At the PBEsol on HSE06 geometries level, the Fe_{Ga}-P_{N} complex in gallium nitride (GaN) (charge +1, spin 2, about C3v symmetry, nucleus: Ga with 4 N at 1.94 to 1.96 Å, 3.24 Å from the atom with the most spin, mean of 6 alike) (remark: may be spin-contaminated) shows a ⁶⁹Ga quadrupolar coupling constant CQ of -5.84 MHz and a Voronoi spin population of the atom of 0.015 electrons.